According to ωB97M-V/SMD//B3LYP-D4, the aqueous cleavage of the Si-O bond of Si(CH3)(OH)2-OSi(OH)3 (a cluster model of a low-k organosilicate) by H2F3⁻ (3 further explicit waters, etchant at 1 mol/L, associative path) (remark: this method missed its lab check) has a ΔG‡(25 °C, largest rise from reactants or any earlier minimum) of 61.4 kJ/mol, a log10 k (Eyring, per bond, k in s⁻¹, 25 °C, 1 M etchant) of 2.0 and a base-10 logarithm of the second-order rate constant per bond in L/(mol·s) from the Eyring equation at 25 °C and infinite dilution of 2.1.
According to r2SCAN-D4/SMD//B3LYP-D4, aqueous Ge-Ge bond cleavage of GeH-Ge by OH⁻, ten-atom germanium cage capped with H, corner site, as on the (111) face (cluster model) (3 extra explicit H2O, [etchant] = 1 M, direct route, no adduct) (remark: this method missed its lab check; ωB97M-V's barriers for Ge and SiGe are far above those from measured etch rates) has a ΔG‡(25 °C, largest rise from reactants or any earlier minimum) of 107.5 kJ/mol and a log10 k (Eyring, per bond, k in s⁻¹, 25 °C, 1 M etchant) of -6.0.